Crystal & Symmetry & Case & Method & Remark & Result \\
\hline
Sr2NiH5 & I4mm & (100) surface, 10.3 Å film & DFT-HSE06 & - & electron work function 2.33 eV \\
CdSn4Te5 & I4/m & (100) surface, 19.7 Å film & optB86b-vdW & doubtful: it includes the strain energy of another functional's geometry & E$_{surf}$ 0.42 J m⁻² \\
SrAlGa$_5$ & P4mm & - & DFT-PBEsol & - & mean atomic volume 21.0 Å³/atom \\
Mg$_2$Hf$_2$Pt$_3$ & R-3m & (10-11)-oriented surface, 7.8 Å film & r2SCAN+D3(BJ)-ATM & - & E$_{surf}$ 2.02 J m⁻² \\